Computed values

HSE06 hybrid DFT run on monoclinic zirconium oxide (P21/c), point defect H_i, charge 0, spin 1/2, about C1 symmetry, nucleus: Zr with 7 O at 2.08 to 2.26 Å, 3.24 Å from the atom with the most spin (remark: not checked against measurements; this charge is never the stable one) finished: C_Q(⁹¹Zr) = -14.3 MHz, electric field gradient asymmetry parameter = 0.25